According to DFT-r2SCAN, B on Ga's site next to O on N's site in wurtzite GaN (space group P63mc) (charge +1, Cs symmetry, local vibrational mode: the 9th highest of 10, in a phonon gap) has a modal KE fraction (N neighbour, 1.54 Å from defect B) of 0.29, a KE(defect B)/KE(mode) of 0.21, a fractional contribution to the mode's kinetic energy from the larger contributor of 2 nitrogen atoms 1.53 Å from the defect's boron of 0.16, a fractional contribution to the mode's kinetic energy from the smaller contributor of 2 nitrogen atoms 1.53 Å from the defect's boron of 0.16 and a tilt of the defect B atom's oscillation direction away from the c-axis of 55 °. At the DFT-r2SCAN level, a Ca–N defect pair (Ca_Zr–N_O) in monoclinic zirconium dioxide (space group P2₁/c) (charge +3, at a 3-fold site of O, C1 symmetry, local vibrational mode: the highest of 3, mainly a stretch of O-N) (remark: the structure may be metastable in r2SCAN) shows a KE(defect N)/KE(mode) of 0.56 and a modal KE fraction (O neighbour, 1.24 Å from defect N) of 0.42.